First-principles data

amorphous In-Ga-Zn oxide (In:Ga:Zn = 2:2:1), In atom (bonded to 6 O at 2.12 to 2.33 Å), defect-free, quenched sample 8
functional: r2SCAN with semicore states
remark: such values missed their lab check, which had only other elements; a learned potential made the glass; the sign means little, as η is near 1
quadrupole coupling C_Q of ¹¹⁵In: 175 MHz

In-Ga-Zn oxide (amorphous, 1:2:1 metal atomic ratio), In atom (bonded to 6 O at 2.07 to 2.47 Å), defect-free quenched configuration #3
functional: HSE06 on r2SCAN geometries
remark: such values missed their lab check, which had only other elements; a learned potential made the glass; the sign means little, as η is near 1
quadrupole coupling C_Q of ¹¹⁵In: 243 MHz

low-density a-InGaZnO₄ (ρ = 5.53 g/cm³), In atom (bonded to 5 O; 3.76 Å from the defect) at interstitial H (charge -1; as H on metal; nearest metals Ga at 1.5 Å, Ga at 2.5 Å, Zn at 2.8 Å, Ga at 3.3 Å and Ga at 3.4 Å)
functional: LAK on r2SCAN geometries
remark: such values missed their lab check, which had only other elements; a learned potential made the glass; usually not the lowest form at this charge; includes a lasting rearrangement of the glass
quadrupole coupling C_Q of ¹¹⁵In: 165 MHz

amorphous In-Ga-Zn oxide (In:Ga:Zn = 2:1:2), In atom (neighbours O at 2.10, 2.12, 2.20, 2.21, 2.24 and 2.35 Å; nearest metal In at 3.14 Å; 2.74 Å from the defect) at interstitial H (charge +1; as a hydroxyl; nearest metals In at 2.5 Å, Ga at 2.7 Å, In at 2.7 Å, In at 2.9 Å and Ga at 2.9 Å)
functional: HSE06 on r2SCAN geometries
remark: such values missed their lab check, which had only other elements; a learned potential made the glass
quadrupole coupling C_Q of ¹¹⁵In: 183 MHz
field-gradient asymmetry η: 0.34

amorphous In₂O₃, In atom (bonded to 6 O at 2.19 to 2.26 Å), defect-free quenched configuration #3
functional: HSE06 on r2SCAN geometries
remark: such values missed their lab check, which had only other elements; a learned potential made the glass
quadrupole coupling C_Q of ¹¹⁵In: -90 MHz

non-crystalline In-Ga oxide of metal composition In:Ga = 1:1, In atom (bonded to 6 O at 2.05 to 2.54 Å), defect-free quenched configuration #1
functional: HSE06 on r2SCAN geometries
remark: such values missed their lab check, which had only other elements; a learned potential made the glass
quadrupole coupling C_Q of ¹¹⁵In: 307 MHz

In-Ga-Zn oxide (amorphous, 4:1:1 metal atomic ratio), In atom (bonded to 5 O; 2.59 Å from the defect) at interstitial H (charge +1; as a hydroxyl; nearest metals In at 2.6 Å, In at 2.6 Å, In at 2.7 Å, In at 3.2 Å and In at 3.5 Å)
functional: DFT-r2SCAN
remark: such values missed their lab check, which had only other elements; a learned potential made the glass; the structure isn't a minimum in HSE06
quadrupole coupling C_Q of ¹¹⁵In: 264 MHz
field-gradient asymmetry η: 0.76

amorphous In-Ga-Zn oxide (In:Ga:Zn = 5:1:3), In atom (bonded to 5 O at 2.00 to 2.25 Å), defect-free, quenched sample 2
functional: HSE06 on r2SCAN geometries
remark: such values missed their lab check, which had only other elements; a learned potential made the glass
quadrupole coupling C_Q of ¹¹⁵In: -188 MHz